Calculated properties

Q: What does MS-PBEl give for Zn3Pt2Sr (P6/mmm)?
A: The mean atomic volume is 18.3 A^3/atom.

Q: What does HSE06 hybrid DFT give for Cu2Ag (I4/mmm)?
A: The mean atomic volume is 14.0 A^3/atom.